DFT results

crystal, space group, system, method, result
PdNi4AlP, P4/mmm, "Ga atom occupying an Al lattice site, 1/4 substitution", DFT (r2SCAN), substitution energy 0.66 eV
CaCu3Si2Ge2O12, C2/m, -, hybrid DFT (HSE06), computed band gap Eg 4.19 eV
PdTe, R3m, "Bi atom occupying a Te lattice site, x_Bi = 16.7%", hybrid DFT (HSE06), "near-Fermi-level density of states (DOS, window half-width ≈ 0.4 eV) 0.287 states/eV per atom"
ZnHfN2 (11-20), R-3m, 9.9 Å thick, DFT (r2SCAN), surface energy 1.37 J/m2